Formula; Space group; Case; Theory; Calculated energy band gap [eV]
MgScZrIr; F-43m; (110) surface, 18.8 Å film; HSE06; 0.00
zinc metasilicate ilmenite(112̄0); -; 7.1 Å thick film; HSE06; 4.70
beta-silver cadmium iodide(101); I4̄2m, #121; 22.7 Å thick film; HISS; 3.54
ordered Mg₀.₅Zn₀.₅S₀.₅Se₀.₅(112̄0); R3m, #160; 6.0 Å thick film; HSE06@PBE; 3.52